Simulation summary

When amorphous germanium-silicon-tellurium-selenium (18 at.% Ge, 30 at.% Si, 36 at.% Te and 16 at.% Se) is calculated with r2SCAN+rVV10 (remark: a learned potential made the glass), the isochoric specific heat capacity from harmonic phonons at 500 K is 0.301 J/(g K) and the isochoric specific heat capacity from harmonic phonons at 600 K is 0.304 J/(g K).

When amorphous Zr47La28Y25 oxide is calculated with r2SCAN+rVV10 (remark: a learned potential made the glass; this method failed its lab check; its conductivities tend to be low), the AF thermal conductivity at 100 K is 0.436 W/m-K, the AF thermal conductivity at 150 K is 0.605 W/m-K, the AF thermal conductivity at 200 K is 0.721 W/m-K, the AF thermal conductivity at 250 K is 0.799 W/m-K, the AF thermal conductivity at 400 K is 0.914 W/m-K and the AF thermal conductivity at 500 K is 0.947 W/m-K.

When amorphous germanium-antimony-selenium (7 at.% Ge, 10 at.% Sb and 83 at.% Se) is calculated with r2SCAN+rVV10 (remark: a learned potential made the glass), the isochoric specific heat capacity from harmonic phonons at 100 K is 0.219 J/(g K), the isochoric specific heat capacity from harmonic phonons at 150 K is 0.255 J/(g K), the isochoric specific heat capacity from harmonic phonons at 200 K is 0.273 J/(g K), the isochoric specific heat capacity from harmonic phonons at 250 K is 0.282 J/(g K), the isochoric specific heat capacity from harmonic phonons at 300 K is 0.288 J/(g K) and the isochoric specific heat capacity from harmonic phonons at 400 K is 0.293 J/(g K).

When a-Si₀.₂B₀.₄₃₅N₀.₃₆₅:H (15 at.% H, 2.636 g/cm3) is calculated with r2SCAN+rVV10 (remark: a learned potential made the glass), the P is 6.9 GPa.

When a-SiC₁₉ (3.284 g/cm3) is calculated with r2SCAN+rVV10 (remark: a learned potential made the glass), the k_min(300 K) in the Cahill-Pohl model is 1.8 W/m-K, the glass-limit thermal conductivity from Cahill's formula for T ≫ Θ_D is 5.7 W/m-K, the longitudinal wave velocity is 15.5 km s⁻¹ and the transverse sound velocity is 9.91 km s⁻¹.

We ran r2SCAN+rVV10 on amorphous Hf89Al11 oxynitride with 43% N (remark: a learned potential made the glass) and found that its isochoric specific heat capacity from harmonic phonons at 100 K is 0.112 J/(g K), its isochoric specific heat capacity from harmonic phonons at 150 K is 0.162 J/(g K), its isochoric specific heat capacity from harmonic phonons at 200 K is 0.204 J/(g K), its isochoric specific heat capacity from harmonic phonons at 250 K is 0.236 J/(g K), its isochoric specific heat capacity from harmonic phonons at 300 K is 0.259 J/(g K) and its isochoric specific heat capacity from harmonic phonons at 400 K is 0.291 J/(g K).

When a-(Al₀.₅₆B₀.₂₂Y₀.₂₂)₂O₃ is calculated with r2SCAN+rVV10 (remark: a learned potential made the glass), the high-frequency dielectric constant ε_∞ is 2.99 and the relative permittivity ε_r (static) is 10.1.

We ran HSE06 hybrid DFT on Ag in an interstitial position in a-Sc₂O₃ (remark: this method missed its lab check; a learned potential made the glass; only 3 of 6 sites gave a value) and found that its site-to-site standard deviation of the vertical transition level (+1 → 0) relative to the valence band maximum is 0.10 eV.

We ran r2SCAN+rVV10 on a-Si₂₃.₅Mg₂₀.₁O₃₅N₂₁.₄ (remark: a learned potential made the glass) and found that its k_min(300 K) in the Cahill-Pohl model is 1.4 W/m-K, its glass-limit thermal conductivity from Cahill's formula for T ≫ Θ_D is 1.8 W/m-K, its longitudinal wave velocity is 7.92 km s⁻¹ and its transverse sound velocity is 4.41 km s⁻¹.

We ran r2SCAN+rVV10 on a-Hf₂₆.₅Al₈.₃Zr₃O₄₃.₅N₁₈.₇ (remark: a learned potential made the glass) and found that its k_min(300 K) in the Cahill-Pohl model is 1.0 W/m-K, its glass-limit thermal conductivity from Cahill's formula for T ≫ Θ_D is 1.1 W/m-K, its longitudinal wave velocity is 5.28 km s⁻¹ and its transverse sound velocity is 2.76 km s⁻¹.

When a-Sn-In-W-Zn-O (cation ratio Sn:In:W:Zn = 68:18:8:6) is calculated with r2SCAN+rVV10 (remark: a learned potential made the glass), the k_min(300 K) in the Cahill-Pohl model is 0.92 W/m-K, the glass-limit thermal conductivity from Cahill's formula for T ≫ Θ_D is 1.0 W/m-K, the longitudinal wave velocity is 4.97 km s⁻¹ and the transverse sound velocity is 2.54 km s⁻¹.

We ran r2SCAN+rVV10 on amorphous Ga-doped ZnO (20 cation % Ga) (remark: a learned potential made the glass) and found that its isochoric specific heat capacity from harmonic phonons at 500 K is 0.569 J/(g K) and its isochoric specific heat capacity from harmonic phonons at 600 K is 0.584 J/(g K).